First-principles data

MACE-MPA-0 (machine-learned potential) predicts that Cu2GaBSe4 (space group No. 82) has a cell volume per atom of 20.1 Å³/atom.
DFT (LDA) predicts that a (11-20) slab of VSiC2 (space group No. 156) (film thickness 6.3 Å) (remark: doubtful: it includes the strain energy of another functional's geometry) has a surface energy of 2.58 J m-2.